When P42/nmc tetragonal ZrO$_{2}$, Pr on 6.25% of cation sites, compensating O vacancies on 1.56% of O sites (stress-free, one quasi-random Zr30Pr2O63 cell) is calculated with r²SCAN+rVV10, the average Born effective charge of Pr is 4.20 e, the average Born effective charge of Zr is 5.42 e and the average Born effective charge of O is -2.71 e. When P21/c HfO$_{2}$ with 12.5% of the cations replaced by Pr, charge-balanced by O vacancies at 3.12% site concentration (stress-free, one quasi-random Hf28Pr4O62 cell) is calculated with r²SCAN+rVV10, the average Born effective charge of Pr is 4.12 e, the average Born effective charge of Hf is 5.09 e and the average Born effective charge of O is -2.56 e.